Computed values

The (1-10) face of kermesite (Sb2OS2) (S termination above half a layer of Sb, SbO and S) was studied in r2SCAN+rVV10, where its surface energy equals 0.43 J/m².

Within r2SCAN+rVV10 with HSE06 band edges, Fe on Lu's site in TlLuTe2 (R-3m) (remark: further charges may be stable) is found to have a unpaired electrons (charge -1) of 4 and a unpaired electrons (charge -2) of 3.

Within r2SCAN, interstitial hydrogen paired with a missing oxygen atom in argutite (GeO2) is found to have a metastable transition level above valence band (+3/+2) of 1.44 eV.

A missing arsenic atom paired with oxygen incorporated on the arsenic sublattice in zinc-blende AlAs (F-43m, no. 216) was studied in HSE06 (remark: the host may rearrange around O_As–v_As(-1); O_As–v_As(-2) can rearrange into a lower defect; O_As–v_As can rearrange into a lower defect; at or just beyond a band edge in HSE06), where its transition level above valence band (-1/-2) equals 2.19 eV and its transition level below conduction band (-1/-2) equals -0.10 eV.

Within r2SCAN, the (10-11) face of V2SnO6 (P-31m, no. 162) (O termination above O and V) is found to have a tensile surface stress averaged over directions of 0.9 N/m.

A missing boron atom in c-BN was studied in r2SCAN, where its transition level above valence band (+1/0) equals -0.21 eV, its transition level above valence band (0/-1) equals 1.66 eV and its transition level above valence band (-1/-2) equals 2.35 eV.

Within r2SCAN, the (001) face of Sn7Ni2Ce3 (Cmmm, no. 65) (Ce2Sn3 termination above CeNi2Sn4) is found to have a work function of 3.55 eV.

Within r2SCAN, the (101) face of Zr8N5 (P-4m2, no. 115) (half a layer of Zr termination above Zr2N2) is found to have a work function of 2.90 eV.

The (001) face of Al4CoMn3 (P4/mmm, no. 123) (Al termination above Co and, on the other side, Mn termination above Al, Mn and Al) was studied in r2SCAN, where its mean surface energy equals 1.91 J/m² and its mean tensile surface stress averaged over directions equals -0.2 N/m.

The (0001) face of Y5Ge3O (P6_3/mcm, no. 193) (half a layer of Y2O termination above Y3Ge3) was studied in r2SCAN, where its work function equals 2.62 eV.

Within r2SCAN, the (01-12) face of BiSrBa3O6 (R-3, no. 148) (half a layer of Ba2Sr2 termination above O) is found to have a surface energy of 0.86 J/m².

Within HSE06, a missing hafnium atom in HfO2 (Pca2_1, no. 29) (remark: v_Hf(-4) may not be converged; v_Hf can rearrange into a lower defect) is found to have a metastable transition level above valence band (-3/-4) of 1.85 eV and a metastable transition level below conduction band (-3/-4) of 4.23 eV.

A missing fluorine atom in YF3 (P-3c1, no. 165) (site 12g at 0.07 0.37 0.92, in the growth that favours it most) was studied in r2SCAN with HSE06 band edges (remark: further charges may be stable), where its formation energy with Fermi level in mid gap equals -1.98 eV.

Within r2SCAN with HSE06 band edges, interstitial hydrogen in Cu6As4S9 (P1, no. 1) (in the growth that favours it most) is found to have a formation energy with Fermi level in mid gap of 1.34 eV.

Within r2SCAN with HSE06 band edges, neodymium incorporated on the hafnium sublattice in HfSiO4 (I4_1/amd, no. 141) (remark: further charges may be stable) is found to have an emission width at 300 K (electron capture at charge 0) of 0.70 eV.

Within r2SCAN+rVV10 with HSE06 band edges, fluorine incorporated on the selenium sublattice in ordered W0.5Mo0.5Se2 (P-6m2, no. 187) (site 2i at 2/3 1/3 0.37) is found to have a unpaired electrons (charge +1) of 0.00, a unpaired electrons (charge 0) of 1 and a unpaired electrons (charge -1) of 0.00.

Within r2SCAN, a neutral missing phosphorus atom in ordered CdGe0.5Si0.5P2 (I-4, no. 82) (P-rich) is found to have a defect formation energy of 2.54 eV.

The (010) face of Nb2TiO7 (Cm, no. 8) (Nb2TiO7 termination above Nb2TiO7, from the bulk band edges) was studied in r2SCAN, where its electron affinity equals 5.06 eV.

The (010) face of Ta2Sm2O7Cl2 (C2/m, no. 12) (Ta2Sm2O7Cl2 termination above Ta2Sm2O7Cl2) was studied in r2SCAN, where its outer atoms move out from slab middle (Cl) equals 0.29 Å, its outer atoms move out from slab middle (Sm) equals -0.18 Å and its outer atoms move out from slab middle (Ta) equals -0.11 Å.

The (11-1) face of ordered CdGeAs1.5P0.5 (C2, no. 5) (As termination above CdGe, from the bulk band edges) was studied in r2SCAN+rVV10, where its electron affinity equals 4.66 eV.

Within HSE06, antisite palladium on the lithium sublattice in PdLi2O2 (Immm, no. 71) is found to have a transition level above valence band (+1/0) of 1.17 eV, a transition level below conduction band (+1/0) of 2.03 eV, a transition level above valence band (0/-1) of 2.51 eV and a transition level below conduction band (0/-1) of 0.69 eV.

The (010) face of InCu2SeS2 (Cc, no. 9) (CuS termination above InSe) was studied in r2SCAN, where its tensile surface stress averaged over directions equals 0.5 N/m.

The (010) face of AuCdCsS2 (Cmme, no. 67) (half a layer of Cs termination above S, from the bulk band edges) was studied in r2SCAN+rVV10, where its ionization potential equals 2.78 eV.

Within r2SCAN, Ni5Ge3 (C2/c, no. 15) is found to have a nearest neighbours (Ni–Ge) of 2.33 Å.